Calculated properties

rev-vdW-DF2//r2SCAN+rVV10 run on alpha-AlF3 (01-12), 5-fold coordinated site, reaction Al* + 3 F* + DME(g) → Al vacancy + AlF3(DME)(g) (DME = 1,2-dimethoxyethane) at a top Al atom (originally bonded to 5 F), simulation cell with a 1.92 nm² cross-section parallel to the surface (remark: not checked against measurements) finished: overall ΔE per removed atom = 3.27 eV
HSE06-D3(BJ)//r2SCAN+rVV10 run on F-terminated m-HfO2(-111) (18.3 F nm⁻²), reaction Hf* + 4 F* + 4 C2H6(g) → Hf vacancy + Hf(C2H5)4(g) + 4 HF(g) at a top Hf atom (originally bonded to 6 F; already out on the surface, 6.3 Å from its lattice site), rebuilt surface geometry, in-plane cell area 1.31 nm² (remark: r2SCAN+rVV10 missed its lab check on which materials etch; the surface has many rebuilt forms, and lower ones may exist; the surface is metastable, as it has a lower form) finished: overall ΔE per removed atom = 12.14 eV
r2SCAN+rVV10 run on (001) SnF4, reaction Sn* + 4 F* + 2 SiI4(g) → Sn vacancy + SnF2I2(g) + 2 SiFI3(g) at a top Sn atom (originally bonded to 6 F), simulation cell with a 1.65 nm² cross-section parallel to the surface (remark: this method missed its lab check on which materials etch) finished: overall ΔE per removed atom = 2.03 eV